Calculated properties

DFT (PBEsol) gives O diffusion along the (11-21)[1-100] symmetric tilt grain boundary in hcp Ru (remark: the same calculation in r2SCAN missed its lab check) an energy of the substitutional O above the most stable state of O there of 0.10 eV and an energy of the interstitial O above the most stable state of O there of 0.00 eV.
DFT (PBEsol) gives O diffusion along the Σ3 (110) twist grain boundary in bcc Mo (remark: the same calculation in r2SCAN missed its lab check) an energy of the substitutional O above the most stable state of O there of 1.23 eV and an energy of the interstitial O above the most stable state of O there of 0.00 eV.